{"formula": "CaAg3In", "sg": "I4mm", "case": "(100) surface, 6.2 Å film", "xc": "rev-vdW-DF2", "work function [eV]": 3.60}
{"formula": "tetragonal CoGa5", "sg": "I4/mcm, No. 140", "case": "Cd at the Ga position (2-fold site), on 1 of 20 sublattice sites", "xc": "DFT-LDA", "density of states within about 0.4 eV of the Fermi level [states/eV per atom]": 0.439}
{"formula": "tetragonal SrBe2N2", "sg": "I4/mcm, No. 140", "case": "(101) surface, t_film = 8.9 Å", "xc": "DFT-LDA", "electron affinity [eV]": 2.40}
{"formula": "tetragonal Al2SnTe", "sg": "I-42d, No. 122", "xc": "GGA-PBEsol", "volume [Å³ per atom]": 30.0}
{"formula": "rhombohedral Mn2SSe2", "sg": "R-3m, No. 166", "xc": "PBEsol+DMFT", "largest lasting moment of a d shell in the paramagnet [μB]": 3.828, "largest instantaneous moment of a d shell [μB]": 3.967}
{"formula": "tetragonal TaSiP", "sg": "P4/nmm, No. 129", "case": "(100) surface, t_film = 6.8 Å", "xc": "mBEEF", "work function [eV]": 4.76}
{"formula": "tetragonal Pb4SnSSe4", "sg": "I4/m, No. 87", "case": "(110) surface, t_film = 13.5 Å", "xc": "r2SCAN meta-GGA", "computed smallest direct gap [eV]": 1.097}
{"formula": "tetragonal ZrTiCu", "sg": "P4/nmm, No. 129", "case": "(100) surface, t_film = 4.6 Å", "xc": "r2SCAN meta-GGA", "density of states within about 0.2 eV of the Fermi level [states/eV per atom]": 1.389}
{"formula": "orthorhombic Sn3Ge8Si", "sg": "Pmm2, No. 25", "case": "P at the Sn position (next to 2 Si and 2 Sn), on 1 of 12 sublattice sites", "xc": "r2SCAN meta-GGA", "computed gap between filled and empty levels [eV]": 0.000}
{"formula": "trigonal HfSn2S6", "sg": "P-31m, No. 162", "case": "two-dimensional (2D) nanosheet, 1L", "xc": "PET-OMAD-S+D3(BJ) (machine-learned potential)", "energy of formation [eV per atom]": -0.80}
{"formula": "orthorhombic SiS2", "case": "Ir at the Si position, on 1 of 16 sublattice sites", "xc": "DFT-LDA", "computed widest gap near the Fermi level [eV]": 0.931, "computed gap between filled and empty levels [eV]": 0.191}
{"formula": "Ba2RuFeO6", "sg": "Fm-3m", "case": "Ir substituting for Fe, 1 in 4", "xc": "GGA-PBEsol", "remark": "not the ground state; doubtful", "density of states within about 0.4 eV of the Fermi level [states/eV per atom]": 0.461, "net spin moment of the cell [μB]": 23.54}